Simulation summary

NiNbP$_{2}$ in No. 194 by r2SCAN -> heat of formation -0.82 eV/atom
TiHf2O6 in P-31m by TM -> heat of formation -3.28 eV/atom
In$_{5}$Ni in No. 123 by r2SCAN -> heat of formation 0.00 eV/atom
Pt$_{5}$Zn in No. 12 by MACE-MPA-0 (machine-learned potential) -> heat of formation -0.22 eV/atom
TiTaAl$_{4}$ in No. 38 by LDA -> heat of formation -0.36 eV/atom
Ba$_{2}$PbSnSe$_{3}$S in No. 6 by optPBE-vdW -> heat of formation -1.36 eV/atom
ScRhNi$_{2}$ in No. 123 by MS-B86bl -> heat of formation -0.45 eV/atom
TiSi$_{3}$C$_{4}$ in No. 25 by r²SCAN+rVV10 -> heat of formation -0.26 eV/atom